PBEsol predicts that ordered Ge0.25Si0.75 (R3m, rhombohedral) (-1.2% [0001] uniaxial strain) has a computed smallest direct gap of 0.935 eV.